First-principles data

Crystal; Space group; Functional; Result
OsCu2Be3; P-3m1, #164; DFT-r2SCAN; E_f -0.11 eV/atom
ZnC2PH6F; P21/c, #14; r2SCAN+rVV10; magnetization M 0.00 Bohr magnetons per atom